## Y4C5 (yttrium carbide) in Pbam, r2SCAN-relaxed structure, c < a < b
PBEsol + Boltzmann transport with a constant mean free path results
remark: the same calculation in r2SCAN missed its lab check
apparent carrier concentration from the magnitude of the mean Hall coefficient at 295 K: 4.11 ×10²² cm⁻³
μH(295 K) per nm of mean free path: 0.720 cm² V⁻¹ s⁻¹

## half-Heusler BiNiZr, structure optimized with r2SCAN
HSE06 + Boltzmann transport with a constant mean free path results
remark: the same calculation in r2SCAN missed its lab check
apparent carrier concentration from the magnitude of the mean Hall coefficient at 295 K: 2.60 ×10²² cm⁻³
μH(295 K) per nm of mean free path: 1.87 cm² V⁻¹ s⁻¹